1. polar orthorhombic HfO2 [#29], In atom occupying a Hf lattice site (InHf), charge +1, spin 1, about C1 symmetry, nucleus: O with 2 Hf at 2.12 to 2.18 Å, 1 In at 2.33 Å and 1 O at 2.42 Å, with the most spin: HSE06 hybrid DFT (remark: a lower, rearranged state exists; the electron may be partly the host's own) isotropic ¹⁷O hyperfine constant A_iso -23.5 MHz, anisotropic ¹⁷O hyperfine coupling constant b (A∥ = a + 2b) -55.2 MHz, oxygen-17 quadrupole coupling constant (QCC) -12.0 MHz, asymmetry parameter η 0.03, Voronoi spin population of the atom 0.723 electrons, integrated s spin density inside the atomic PAW sphere 0.011 electrons